Computed values

According to PBEsol, Ca2TiMnO6 (#225) (remark: not the ground state; doubtful) has a hole effective mass (harmonic mean over directions) of 2.568 m_0.
According to r2SCAN, Ga2Al2PAs3 (#8) (-2% axial strain in the [100] direction) has a hole effective mass (harmonic mean over directions) of 0.234 m_0, a strain energy of 3.918 meV per atom and a uniaxial stress (tension positive) of -2.825 GPa.
According to BLYP+D3(BJ), Mg2CdZnSe4 (#156) has a hole effective mass (harmonic mean over directions) of 0.433 m_0, a Voigt–Reuss–Hill shear modulus of 15.54 GPa, a Young's modulus E in the Hill approximation of 42.54 GPa, an elastic stiffness coefficient c11 of 75.74 GPa and an elastic stiffness coefficient c12 of 45.27 GPa.
At the PBE level, MgSnZn2O4 (P-42m) (remark: doubtful) shows a hole effective mass (harmonic mean over directions) of 1.701 m_0.
According to PBEsol+D3, CdZn2Te3 (P3m1) (+1% uniaxial strain along [1-100]) has a hole effective mass (harmonic mean over directions) of 0.154 m_0.
At the PBE level, ordered Mg0.4Zn0.6O (#12) ([010], [100] shear strain component = +3%) (remark: doubtful) shows a hole effective mass (harmonic mean over directions) of 1.093 m_0.
At the PBE level, LiAuO (#70) shows a hole effective mass (harmonic mean over directions) of 0.351 m_0.
According to rev-vdW-DF2, B2O3 (#167) (biaxially strained by +1% in the (0001) plane) (remark: doubtful) has a hole effective mass (harmonic mean over directions) of 1.968 m_0.
At the PBE+D3(BJ) level, ordered W0.25Mo0.75S2 (#187) shows a hole effective mass (harmonic mean over directions) of 0.722 m_0, a Voigt–Reuss–Hill shear modulus of 46.68 GPa, a Young's modulus E in the Hill approximation of 112.5 GPa, an elastic stiffness coefficient c11 of 237.6 GPa and an elastic stiffness coefficient c12 of 54.75 GPa.
According to WC, Ca4SeTe3 (P-4m2) has a hole effective mass (harmonic mean over directions) of 1.407 m_0.
At the PBE level, BaSrHf2O6 (#25) (biaxially strained by +2% in the (100) plane) (remark: doubtful) shows a hole effective mass (harmonic mean over directions) of 1.558 m_0.
According to rev-vdW-DF2, ZnGeO2 (#36) has a hole effective mass (harmonic mean over directions) of 0.708 m_0.
At the PBEsol level, Li2NbBiO6 (#148) shows a hole effective mass (harmonic mean over directions) of 2.029 m_0.
At the GFN1-xTB (tight binding) level, WMo3S6Se2 (Pm) (remark: doubtful: it relaxed to a cell whose proportions differ from the given one's by over 8%) shows a hole effective mass (harmonic mean over directions) of 0.970 m_0, a Voigt–Reuss–Hill shear modulus of 27.56 GPa, a Young's modulus E in the Hill approximation of 70.58 GPa and a polycrystalline Poisson's ratio ν (Hill average) of 0.281.
At the LDA level, Li8MnO6 (#148) (2.5 GPa) shows a hole effective mass (harmonic mean over directions) of 3.673 m_0 and a maximum local spin moment of 2.693 Bohr magnetons.
According to r2SCAN, cubic BaTiO3 (Pm-3m) (+2% uniaxial strain along [111], other dimensions held) (remark: doubtful) has a hole effective mass (harmonic mean over directions) of 1.173 m_0.
At the AM05 level, ordered Ge0.4Sn0.6O2 (#65) shows a hole effective mass (harmonic mean over directions) of 1.474 m_0.
According to rev-vdW-DF2, ordered W0.25Mo0.75Te2 (#25) (biaxially strained by -0.8% in the (010) plane) (remark: doubtful) has a hole effective mass (harmonic mean over directions) of 0.660 m_0.
At the WC level, PbSrZr2O6 (#65) shows a hole effective mass (harmonic mean over directions) of 0.518 m_0.
At the r2SCAN level, Ba2SnTiO6 (P4mm) (+1.5% shear strain between [001] and [100]) (remark: doubtful) shows a hole effective mass (harmonic mean over directions) of 1.159 m_0.
According to LDA, PbSe (#194) has a hole effective mass (harmonic mean over directions) of 0.209 m_0. As measured, PbSe (Fm-3m) has a hole mass of 0.34 m_e (300 K).
According to vdW-DF, AgScO2 (#141) has a hole effective mass (harmonic mean over directions) of 1.449 m_0.
At the PBEsol level, a two-dimensional structure of ordered W0.5Mo0.5Se2 (strained +0.5% along both in-plane axes) shows a hole effective mass (harmonic mean over directions) of 0.523 m_0, a strain energy of 0.546 meV per atom and an avg. in-plane σ2D (tension > 0) of 0.731 N/m.
According to PBEsol, MgZnSn2O6 (#146) (biaxially strained by +2.4% in the (0001) plane) has a hole effective mass (harmonic mean over directions) of 1.952 m_0 and a mean biaxial stress (tension positive) of 7.934 GPa.